crystal & space group & system & functional & result & experimental value \\
\hline
SC16 GaAs & Pa-3 & - & GFN1-xTB (tight binding) & E − E(NiAs-type) -159.3 meV/atom & - \\
InF3 & Pm-3m & -1.2% biaxial strain in the (001) plane & GW (G₀W₀@PBE) & theoretical lowest direct bandgap 8.328 eV & unstrained InF3 (R-3c): band gap = 8.2 eV \\
L12 Pt3Ni & Pm-3m, cubic & +1% biaxial strain in the (001) plane, other dimensions held & GGA-PBE & DOS within ~0.4 eV of EF 1.489 states/eV per atom; maximum local spin moment 0.893 μB; elastic strain energy 4.556 meV/atom; ⟨σ∥⟩ (tension positive) 4.760 GPa & - \\
NbRuAl2 & I-4m2, tetragonal & - & GGA-PBE & cell volume per atom 15.3 Å^3/atom & - \\